First-principles data

Compound; Space group; Case; Theory; Lattice constant a [Å]; b-axis lattice constant [Å]; Cell length c [Å]; Mass density [g/cm^3]; Mean nearest-neighbour distance [Å]; min. Te–1NN distance [Å]
ZnCd2Hg3S3Te3; Cm; (001) biaxial strain, ε = +0.5%; r2SCAN; 7.607; 13.20; 7.489; 6.435; 2.545; 2.620